DFT results

orthorhombic La₃FeC₃(0 0 1) (Cmcm, no. 63), 10.9 Å thick film by r²SCAN -> density of states within about 0.2 eV of the Fermi level 0.528 states/eV per atom, spin polarisation near the Fermi level 4.18 %, largest spin moment on one atom 1.516 μB
rock-salt NpSb by r²SCAN -> density of states within about 0.2 eV of the Fermi level 2.313 states/eV per atom, mean Fermi velocity 0.756 10⁵ m/s, spin polarisation near the Fermi level 96.20 %, largest spin moment on one atom 3.738 μB [measured: ordered moment 2.5 μB (NaCl type, for Np)]
orthorhombic Hf₅ZrRu₆(0 1 0) (Cmmm, no. 65), 13.6 Å thick film by HSE -> density of states within about 0.2 eV of the Fermi level 0.420 states/eV per atom
tetragonal Ti₂VFe(1 1 0) (P4/mmm, no. 123), 6.2 Å thick film by GGA-PBEsol (remark: doubtful) -> density of states within about 0.2 eV of the Fermi level 1.111 states/eV per atom, spin polarisation near the Fermi level 8.94 %, largest spin moment on one atom 0.883 μB
MgIr₂Zn₆, (112̄0) surface slab, film thickness ca. 7 Å, Miller–Bravais indices {10-10} in the hexagonal parent, Ag substitution at the outermost Zn positions by HSE -> density of states within about 0.2 eV of the Fermi level 0.335 states/eV per atom
CaY8 (I4/mmm), (110) surface, 15.0 Å film by HSE -> density of states within about 0.2 eV of the Fermi level 1.700 states/eV per atom
orthorhombic Ti₅Sb (Cmmm, no. 65) by SCAN+rVV10 -> density of states within about 0.2 eV of the Fermi level 1.099 states/eV per atom
SrIr₂Si₂, (100) surface slab, ca. 8 Å thick, in the ordered crystal's own setting, outermost Ir sites occupied by Ru by TASK -> density of states within about 0.2 eV of the Fermi level 0.431 states/eV per atom
hexagonal TiVMo₂N₄(112̄0) (P6̄m2, no. 187), 7.0 Å thick film by HSE -> density of states within about 0.2 eV of the Fermi level 0.379 states/eV per atom
CaCu2Zn2 (I4/mmm), (100) surface, 4.1 Å film by GGA-PBEsol -> density of states within about 0.2 eV of the Fermi level 0.425 states/eV per atom
orthorhombic YCo₂In(0 0 1) (Pmma, no. 51), 7.1 Å thick film by HISS -> density of states within about 0.2 eV of the Fermi level 0.336 states/eV per atom, spin polarisation near the Fermi level 10.62 %, largest spin moment on one atom 2.074 μB
Sc4SbTe3 (I4/mmm), (100) surface, 14.5 Å film by HISS -> density of states within about 0.2 eV of the Fermi level 0.475 states/eV per atom
trigonal Zr₄Sb₂AsP(112̄0) (P3̄m1, no. 164), 7.7 Å thick film by r²SCAN -> density of states within about 0.2 eV of the Fermi level 0.562 states/eV per atom
Pd8InGa2 (Immm), (001) surface, 18.2 Å film by rev-vdW-DF2 -> density of states within about 0.2 eV of the Fermi level 0.441 states/eV per atom
orthorhombic RuRh₅Al₆(0 0 1) (Immm, no. 71), 6.3 Å thick film by r²SCAN (remark: doubtful) -> density of states within about 0.2 eV of the Fermi level 0.396 states/eV per atom
ZrBi (P4/nmm), (001) surface, 6.3 Å film by SG4 -> density of states within about 0.2 eV of the Fermi level 0.743 states/eV per atom
cubic MgLaAgIn(1 1 0) (F4̄3m, no. 216), 10.3 Å thick film by r2SCAN+SOC (remark: doubtful) -> density of states within about 0.2 eV of the Fermi level 0.602 states/eV per atom
Ti4Fe5Ga (P4/mmm), (101) surface, 11.4 Å film by GGA-PBEsol -> density of states within about 0.2 eV of the Fermi level 0.529 states/eV per atom, spin polarisation near the Fermi level -12.98 %, largest spin moment on one atom 2.599 μB
tetragonal UGeTe(1 0 0) (I4/mmm, no. 139), 4.1 Å thick film by GGA-PBEsol -> density of states within about 0.2 eV of the Fermi level 2.589 states/eV per atom, spin polarisation near the Fermi level 80.15 %, largest spin moment on one atom 1.915 μB
tetragonal Zr₄VN₄(1 0 1) (I4/m, no. 87), 7.6 Å thick film by GGA-PBEsol -> density of states within about 0.2 eV of the Fermi level 0.722 states/eV per atom
trigonal V₄Cr₂Mn₃(112̄0) (P3̄m1, no. 164), 8.0 Å thick film by HSE -> density of states within about 0.2 eV of the Fermi level 0.549 states/eV per atom
tetragonal Ni₅Ga₂Sb(1 0 0) (I4/mmm, no. 139), 7.5 Å thick film by GGA-PBEsol (remark: doubtful: the average over energy may be far from the value at the Fermi level itself, and can even change the other way) -> density of states within about 0.2 eV of the Fermi level 0.642 states/eV per atom
rhombohedral ordered HfAs₀.₅P₀.₅ (R3m, no. 160) by LDA -> density of states within about 0.2 eV of the Fermi level 0.152 states/eV per atom, mean Fermi velocity 3.739 10⁵ m/s
ZrAg₄, (110) surface slab, thickness ≈ 14 Å, indexed as {210} in the underlying cubic cell, Zn substituted for the outermost Ag by GGA-PBEsol -> density of states within about 0.2 eV of the Fermi level 0.340 states/eV per atom
CaPdIn2 (Cmcm) by HSE03 -> density of states within about 0.2 eV of the Fermi level 0.362 states/eV per atom
tetragonal Ru₄PdSi₅ (P4/mmm, no. 123) by GGA-PBEsol -> density of states within about 0.2 eV of the Fermi level 0.207 states/eV per atom, shear modulus (Hill average) 99.05 GPa, Young's modulus (Hill average) 262.6 GPa, elastic constant C11 459.5 GPa, elastic constant C12 142.2 GPa, elastic constant C13 175.3 GPa
trigonal Co₂AuCuSn₄(112̄0) (P3̄m1, no. 164), 10.1 Å thick film by r2SCAN+SOC -> density of states within about 0.2 eV of the Fermi level 0.661 states/eV per atom
α-Al(0 0 1), 12.0 Å thick film by rSCAN -> density of states within about 0.2 eV of the Fermi level 0.384 states/eV per atom
tetragonal ordered Ba₀.₅Sr₁.₅Zn(1 1 0) (P4mm, no. 99), 5.5 Å thick film by HSE (remark: doubtful) -> density of states within about 0.2 eV of the Fermi level 0.822 states/eV per atom
tetragonal Co₄ZnGa₃(1 1 0) (P4/mmm, no. 123), 4.0 Å thick film by HSE -> density of states within about 0.2 eV of the Fermi level 0.208 states/eV per atom, spin polarisation near the Fermi level 29.00 %, largest spin moment on one atom 1.881 μB
hexagonal TiPdGe(112̄0) (P6̄m2, no. 187), 10.6 Å thick film by r2SCAN+rVV10 -> density of states within about 0.2 eV of the Fermi level 0.618 states/eV per atom
orthorhombic Sc₃Ir₂Cu (Cmmm, no. 65) by LDA -> density of states within about 0.2 eV of the Fermi level 0.543 states/eV per atom